DFT results

At the r2SCAN ΔSCF on r2SCAN+rVV10 geometries level, a surface Cu atom (bonded to O; 3.2 Å below the adsorbate-free surface's top heavy atom; one of 6 alike) beside reacted AlMe3 (split into CH3Al (on O), CH3 (on O) and CH3CuO (with CuO from the slab, with no bond to the surface)) on bare Cu2O(111) (coverage 0.81 per nm²) (remark: its lab check passed, but had no case like this; another termination may be more stable; the surface is metastable, as it has a lower form; includes a rearrangement of the slab; other products may be lower; less sure for a transition metal in a compound) shows a Cu 2p3/2 binding energy shift relative to the substrate peak of -0.06 eV, an initial-state Cu 2p3/2 chemical shift referenced to the substrate signal of -0.14 eV and a Cu 2p3/2 final-state shift vs. the substrate line of 0.08 eV.